Pd2Pt in I4/mmm / revTPSS / calculated E_gap: 0.00 eV
KICl2 in P63/mmc / DFT-PBEsol / direction-averaged optical dielectric constant: 2.718 / static refractive index n(0) averaged over directions: 1.649 / double refraction (ne − no): 0.500
WZ AlAs, [0001] axis strained uniaxially by -1.2% / DD-PBE0 / calculated E_gap: 2.26 eV; vs measured: unstrained AlAs (phase not stated): band gap 2.24 eV (4 K)
Y2GaInN4 in R3m / DD-r²SCANH / calculated E_gap: 1.96 eV